DFT results

Crystal & Symmetry & System & Functional & Remark & Result \\
\hline
trigonal MgZnO$_{2}$ & No. 156 & +4.5% [0001] uniaxial strain & vdW-DF-cx & - & volume 12.3 Å³ per atom \\
tetragonal Sc$_{2}$Hf$_{2}$BiSb & No. 107 & - & PET-OMat-S (machine-learned potential) & - & elastic constant C44 25.25 GPa; Poisson's ratio (Hill average) 0.333; longitudinal speed of sound in a polycrystal 3.671 km/s; transverse speed of sound in a polycrystal 1.836 km/s; elastic Debye temperature 214.1 K \\
BaCa2S3 & Immm & - & DFT-PBEsol & - & volume 26.6 Å³ per atom \\
trigonal B$_{5}$Al$_{3}$P$_{5}$As$_{3}$ & No. 156 & - & DFT-PBEsol & - & formation energy -0.12 eV per atom \\
cubic La$_{7}$In & No. 225 & uniaxial ε_[110] = +4.5%, ε$_{⊥}$ = 0 & hybrid DFT (HSE06) & without LO-TO splitting & highest zone-center phonon frequency 90 cm⁻¹ \\
Ta4Al3GaB4 & Cm & - & DFT-PBEsol & doubtful: it relaxed to a cell whose proportions differ from the given one's by over 8% & volume 12.4 Å³ per atom \\
SiGe7 & P-4m2 & -3% uniaxial strain along [110] & Tersoff (force field) & - & energy relative to the unstrained cell 7.196 meV/atom; uniaxial stress, positive in tension -3.381 GPa \\
monoclinic Ca$_{6}$Se$_{3}$TeS$_{2}$ & No. 12 & - & PET-OMAD-S (machine-learned potential) & - & volume 25.2 Å³ per atom \\